First-principles data

Crystal	Symmetry	Theory	Mean separation ⟨d⟩ between indium and its 4 closest neighbors [Å]
GaIn<sub>5</sub>P<sub>4</sub>As<sub>2</sub>	Cm	DFT-HSE06	2.575